{"formula": "NbV3Au2", "sg": "Amm2", "xc": "RPA@r2SCAN", "energy of mixing from Nb2Au and V2Au in the Fmmm structure [meV/atom]": 10.58}